Computed values

* YPt3Si (P4mm): r²SCAN mean atoms-in-molecules (AIM) charge on Y 1.91 e, mean atoms-in-molecules (AIM) charge on Pt -1.19 e, mean atoms-in-molecules (AIM) charge on Si 1.65 e
* LiScTl2 (P4/mmm): r²SCAN mean atoms-in-molecules (AIM) charge on Li 0.87 e, mean atoms-in-molecules (AIM) charge on Sc 1.45 e, mean atoms-in-molecules (AIM) charge on Tl -1.16 e
* Pd2Mg3Sr2 (C2/m): r²SCAN mean atoms-in-molecules (AIM) charge on Sr 1.25 e, mean atoms-in-molecules (AIM) charge on Mg 1.02 e, mean atoms-in-molecules (AIM) charge on Pd -2.78 e
* C5H9CdClN2S3 (P-1): r2SCAN+rVV10 mean atoms-in-molecules (AIM) charge on N -1.41 e, mean atoms-in-molecules (AIM) charge on H 0.11 e, mean atoms-in-molecules (AIM) charge on Cd 1.24 e, mean atoms-in-molecules (AIM) charge on C 0.12 e, mean atoms-in-molecules (AIM) charge on S 0.24 e, mean atoms-in-molecules (AIM) charge on Cl -0.68 e
* Cs2KLuCl6 (Fm-3m): r2SCAN+rVV10 mean atoms-in-molecules (AIM) charge on Cs 0.90 e, mean atoms-in-molecules (AIM) charge on K 0.84 e, mean atoms-in-molecules (AIM) charge on Lu 2.13 e, mean atoms-in-molecules (AIM) charge on Cl -0.79 e
* VNbHf (Imma): r²SCAN mean atoms-in-molecules (AIM) charge on Hf 1.02 e, mean atoms-in-molecules (AIM) charge on Nb -0.78 e, mean atoms-in-molecules (AIM) charge on V -0.23 e
* Sc3TiP4 (Cmmm): r²SCAN mean atoms-in-molecules (AIM) charge on Sc 1.68 e, mean atoms-in-molecules (AIM) charge on Ti 1.62 e, mean atoms-in-molecules (AIM) charge on P -1.66 e
* C2H8CdN4O8Re2S2 (P-1): r2SCAN+rVV10 mean atoms-in-molecules (AIM) charge on Cd 1.22 e, mean atoms-in-molecules (AIM) charge on Re 2.93 e, mean atoms-in-molecules (AIM) charge on C 1.10 e, mean atoms-in-molecules (AIM) charge on O -0.95 e, mean atoms-in-molecules (AIM) charge on N -1.29 e, mean atoms-in-molecules (AIM) charge on H 0.49 e
* Ru3CeSi2 (P6/mmm): r²SCAN mean atoms-in-molecules (AIM) charge on Ce 1.58 e, mean atoms-in-molecules (AIM) charge on Ru -0.86 e, mean atoms-in-molecules (AIM) charge on Si 0.51 e
* Ga2IrRuSr (I-4m2): r²SCAN mean atoms-in-molecules (AIM) charge on Sr 1.41 e, mean atoms-in-molecules (AIM) charge on Ru -0.53 e, mean atoms-in-molecules (AIM) charge on Ir -1.09 e, mean atoms-in-molecules (AIM) charge on Ga 0.10 e
* Sn3In2Ba2 (C2/m): r²SCAN mean atoms-in-molecules (AIM) charge on Ba 1.19 e, mean atoms-in-molecules (AIM) charge on In -0.28 e, mean atoms-in-molecules (AIM) charge on Sn -0.61 e
* GaTaPt2 (P4/mmm): r²SCAN mean atoms-in-molecules (AIM) charge on Pt -1.00 e, mean atoms-in-molecules (AIM) charge on Ta 1.24 e, mean atoms-in-molecules (AIM) charge on Ga 0.76 e
* RhCoHfSc (F-43m): r²SCAN mean atoms-in-molecules (AIM) charge on Sc 1.55 e, mean atoms-in-molecules (AIM) charge on Hf 1.48 e, mean atoms-in-molecules (AIM) charge on Co -1.05 e, mean atoms-in-molecules (AIM) charge on Rh -1.98 e
* MgSn3 (I4/mmm): r²SCAN mean atoms-in-molecules (AIM) charge on Mg 1.45 e, mean atoms-in-molecules (AIM) charge on Sn -0.48 e
* CuYOTe (P4/nmm): r²SCAN mean atoms-in-molecules (AIM) charge on Y 2.14 e, mean atoms-in-molecules (AIM) charge on Cu 0.24 e, mean atoms-in-molecules (AIM) charge on O -1.44 e, mean atoms-in-molecules (AIM) charge on Te -0.94 e
* In5Ag4Sr2 (Immm): r²SCAN mean atoms-in-molecules (AIM) charge on Sr 1.35 e, mean atoms-in-molecules (AIM) charge on Ag -0.52 e, mean atoms-in-molecules (AIM) charge on In -0.13 e